Simulation summary

BeHg3S4 in P-43m was studied in PBEsol, where its lowest optical phonon frequency at Γ (imaginary shown as negative) equals 26.10 cm-1 and its birefringence (ne − no) equals 0.000. Within r2SCAN+D3(BJ), ZnN6 in P2_1/c (under biaxial strain of -1% in the (001) plane) is found to have a lowest optical phonon frequency at Γ (imaginary shown as negative) of 34.47 cm-1.